1. single Ta adatom on monolayer WS2: HSE06//r2SCAN+rVV10 (remark: the same calculation in r2SCAN+rVV10 missed its lab check on barriers; the adatom is metastable, as it's lower once it enters or rearranges the surface) lowest hopping diffusion barrier 0.657 eV
2. a single Co adatom on two layers of pseudomorphic Zn on Cu(111): GGA-PBEsol (remark: not checked against measurements; the added element's arrangement is assumed) lowest hopping diffusion barrier 0.170 eV
3. a single Pb adatom on Mo(110): r2SCAN+rVV10 (remark: this method missed its lab check on barriers) lowest hopping diffusion barrier 0.312 eV
4. In monomer on Os(0001): RPBE (remark: the same calculation in r2SCAN+rVV10 missed its lab check on barriers) lowest hopping diffusion barrier 0.050 eV
5. Bi monomer on Ta(110): r2SCAN+rVV10 (remark: this method missed its lab check on barriers) lowest hopping diffusion barrier 0.369 eV
6. H monomer on W(100): GGA-PBEsol (remark: the same calculation in r2SCAN+rVV10 missed its lab check on barriers) lowest hopping diffusion barrier 0.421 eV, adatom migration barrier for hopping in the second most favorable direction 0.523 eV
7. a single C adatom on Al(110): RPBE (remark: the same calculation in r2SCAN+rVV10 missed its lab check on barriers) lowest hopping diffusion barrier 0.529 eV, adatom migration barrier for hopping in the second most favorable direction 0.625 eV
8. Zn monomer on Rh(100): r2SCAN+rVV10 (remark: this method missed its lab check on barriers; the program warned about an electronic state) lowest hopping diffusion barrier 0.661 eV